{"formula": "triclinic In2YKI5Cl", "sg": "#1", "xc": "PET-MAD-S 1.6 (machine-learned potential)", "lowest zone-centre optic mode frequency (negative when imaginary) [cm⁻¹]": 22.11}
{"formula": "rhombohedral Ga4BP4Sb", "sg": "#160", "case": "external pressure of 6 GPa", "xc": "DFT-PBEsol", "cell volume per atom [Å³/atom]": 18.5}
{"formula": "tetragonal copper silver cobalt bromide CuAgCoBr4", "sg": "#82", "case": "[110] axis strained by +3%, remaining dimensions unchanged", "xc": "r2SCAN+rVV10", "largest local spin magnetic moment μ_spin [μ_B]": 2.499, "strain energy per atom [meV atom⁻¹]": 2.135, "σ_uniaxial (tensile > 0) [GPa]": 0.842}
{"formula": "Hf3Fe2Ni", "sg": "P4/mmm", "case": "+1% uniaxial strain along [100]", "xc": "LAK", "N(E) within ~0.2 eV of E_F [states/eV per atom]": 0.782}
{"formula": "orthorhombic iron tungsten boride FeWB4", "sg": "#71", "xc": "PBEsol+DMFT", "maximum PM-phase persistent d-shell moment [μ_B]": 1.282, "maximum equal-time d-shell moment [μ_B]": 2.091, "effective mass enhancement": 2.232}
{"formula": "rhombohedral calcium zirconium nitride CaZrN2", "sg": "#166", "case": "external pressure of 4.5 GPa", "xc": "DFT-PBEsol", "remark": "without LO-TO splitting", "ω_max(Γ) [cm⁻¹]": 619}
{"formula": "triclinic CsB3S5", "sg": "#1", "xc": "DFT-r2SCAN", "static dielectric constant κ": 5.6}
{"formula": "SrCaPt2Zn", "sg": "Imm2", "xc": "DFT-HSE06", "calculated band gap [eV]": 0.00}
{"formula": "triclinic GaB4As3PSb", "sg": "#1", "xc": "DFT-PBEsol", "compression modulus [GPa]": 119}
{"formula": "orthorhombic beryllium magnesium oxide BeMg2O3", "sg": "#44", "xc": "mBEEF", "cell volume per atom [Å³/atom]": 10.0}
{"formula": "LaPdMnGe2", "sg": "I-4m2", "case": "at 20 GPa", "xc": "DFT-r2SCAN", "N(E) within ~0.2 eV of E_F [states/eV per atom]": 0.316, "spin polarization around the Fermi energy [%]": 10.55, "largest local spin magnetic moment μ_spin [μ_B]": 3.701}
{"formula": "trigonal In4NAs2P", "sg": "#156", "xc": "SCAN+rVV10", "cell volume per atom [Å³/atom]": 24.0}
{"formula": "K2PdS2", "sg": "Cmc21", "xc": "DFT-PBEsol", "calculated band gap [eV]": 1.13}
{"formula": "Y2C electride", "sg": "R-3m", "case": "+1.5% shear strain between [11-20] and [1-100]", "xc": "DFT-r2SCAN", "remark": "without LO-TO splitting", "ω_max(Γ) [cm⁻¹]": 402}
{"formula": "tetragonal Na2GeN2", "sg": "#139", "xc": "DFT-PBEsol", "remark": "doubtful", "hole conductivity effective mass (directional harmonic mean) [m_0]": 1.791}
{"formula": "hexagonal niobium palladium germanide NbPdGe", "sg": "#187", "case": "keeping the HfPdGe lattice", "xc": "DFT-r2SCAN", "⟨d_NN⟩ [angstrom]": 2.657, "⟨d⟩ from the Nb site to its 14 NNs [angstrom]": 2.963}